AgTi3 (Pm-3m) by r2SCAN+rVV10 -> ρ_calc 6.08 g/cm^3, E_coh 4.38 eV atom⁻¹, D(EF) 1.217 per eV per atom
Y3Cu8MgO16 (P1), element: Mg by r2SCAN+U, harmonic -> r2SCAN+U rms vibrational amplitude of Mg per Cartesian direction at 298 K 0.102 Å
Se7Zn6 (C2/c) by HSE -> computed min. direct gap 2.22 eV
Al2K8O7 (Pa-3) by r²SCAN -> bulk modulus B 45 GPa